Ga3AlP4 [P-43m], Ir on Al's site, an ordered alloy
functional: HSE06
remark: spin-orbit coupling matters here, and is left out; less sure for a partly filled d or f shell; a charge may not be stable; a lower state may be missing
transition level above valence band (+2/+1): 0.22 eV
transition level below conduction band (+2/+1): 2.06 eV

cubic ordered Mg0.25Zn0.75Se [P-43m, no. 215], point defect Mo_i, ordered alloy
functional: r2SCAN with HSE06 band edges
remark: a lower state may be missing; less sure for a partly filled d or f shell; an unsure finite-size correction; the host's gap may be too narrow
transition level above valence band (+3/+2): 0.75 eV
transition level below conduction band (+3/+2): 1.89 eV

B4 ZnO, Ga_Zn-V_O pair, total magnetic moment 1 μB for q = +2 and 0 μB for q = +1
functional: HSE06
remark: one charge is never the lowest (negative U); the pair isn't bound at some charges
transition level above valence band (+2/+1): 0.82 eV
transition level below conduction band (+2/+1): 1.72 eV

zircon-type ZrSiO4, point defect Au_i
functional: r2SCAN with HSE06 band edges
remark: a lower state may be missing; spin-orbit coupling matters here, and is left out; less sure for a partly filled d or f shell; the carriers may be the host's own; the host's gap may be too narrow
transition level above valence band (+2/+1): 1.69 eV
transition level below conduction band (+2/+1): 4.75 eV

beta-Ga2O3 [C2/m, no. 12], Ca_Ga-V_O pair, Ga site: 4-fold O coordination, mean distance 1.84 Å, O site: 3-fold Ga coordination, mean distance 1.91 Å, net moment 1 μB (q = +2) and 0 μB (q = +1), metastable geometry for q = +1
functional: HISS
remark: this method missed its lab check
transition level above valence band (+2/+1): 1.12 eV
transition level below conduction band (+2/+1): 4.27 eV

O at an interstitial site in amorphous In-Ga oxide (In:Ga = 1:1 at. ratio), at a site where it rests at charge 0 as a peroxide ion, with O bonded to Ga at 1.89 Å, In at 2.21 Å, and O bonded to In at 2.15 Å, Ga at 2.27 Å, In at 2.37 Å
functional: HSE06
remark: a learned potential made the glass; not checked against measurements, and a related check on crystals missed; one site in one model
transition level above valence band (0/-2): 1.36 eV

4H-SiC, C_Si-Ti_Si pair, most stable configuration of each charge state
functional: DD-r2SCAN
remark: not checked against measurements
transition level above valence band (0/-1): 2.98 eV
pressure coefficient of the transition level's height above the valence band (0/-1): 13 meV/GPa
pressure coefficient of the transition level's depth below the conduction band (0/-1): -9 meV/GPa

antiferrodistortive SrTiO3, point defect Ir_Ti, total magnetic moment 3 μB for q = +2 and 2 μB for q = +1
functional: DD-r2SCAN
remark: depends on the cell's size; may include a distortion of the host itself
transition level above valence band (+2/+1): 1.49 eV
transition level below conduction band (+2/+1): 2.26 eV

monoclinic ZrO2 [P21/c], C on O's site, on the O site with 3 Zr neighbours at a mean 2.09 Å, net spin 2 μB at charge +2 and 1 μB at charge +1, in a metastable form at charge +2
functional: r2SCAN
remark: one charge is never the lowest (negative U); this method missed its lab check
transition level above valence band (+2/+1): 1.98 eV
transition level below conduction band (+2/+1): 2.17 eV

wurtzite GaN, Mg_Ga-Zn_Ga pair, total magnetic moment 1 μB for q = -1 and 0 μB for q = -2
functional: HSE06
remark: the pair isn't bound at some charges
transition level above valence band (-1/-2): 1.02 eV
transition level below conduction band (-1/-2): 2.19 eV

an extra Ti atom in amorphous SiOₓ with x = 1.5, mean over cells' lowest sites
functional: r2SCAN+rVV10 on r2SCAN geometries
remark: not checked against measurements; the glass is a bond-switching model; inside a band
transition level above valence band (+3/+2): -1.29 eV

rhombohedral YOF [R-3m], Ag on Y's site
functional: HSE06
remark: less sure for a partly filled d or f shell; the host's gap may be too narrow
transition level above valence band (0/-1): 1.60 eV
transition level below conduction band (0/-1): 5.04 eV
transition level above valence band (-1/-2): 2.51 eV
transition level below conduction band (-1/-2): 4.13 eV

triclinic ordered GeSe0.75S0.25 [P-1, no. 2], point defect P_i, ordered alloy
functional: DD-RSH-CAM
remark: a lower state may be missing; may be too deep; a charge may not be stable; a less sure level; this method missed its lab check
transition level above valence band (+1/0): 0.19 eV
transition level below conduction band (+1/0): 1.22 eV

α-Al2O3 [R-3c, no. 167], Ga_Al-Zr_Al pair, most stable configuration of each charge state
functional: HSE06
remark: not checked against measurements
transition level above valence band (+1/-1): 6.11 eV
pressure coefficient of the transition level's height above the valence band (+1/-1): 26 meV/GPa
pressure coefficient of the transition level's depth below the conduction band (+1/-1): 25 meV/GPa

MgO [Fm-3m], Ag on Mg's site, net spin 1 μB at charge +2 and 2 μB at charge +1
functional: HSE06
transition level above valence band (+2/+1): 0.35 eV
transition level below conduction band (+2/+1): 6.19 eV

O at an interstitial site in amorphous In-Zn oxide (In:Zn = 5:1 at. ratio), site hosting a peroxo group at defect charge 0, one O having In neighbors at 2.26 and 2.33 Å, its partner Zn at 2.06 Å and In at 2.29 and 2.36 Å
functional: HSE06 (relaxed in HSE06)
remark: a learned potential made the glass; not checked against measurements, and a related check on crystals missed; one site in one model; includes a lasting rearrangement of the glass
transition level above valence band (0/-2): 1.28 eV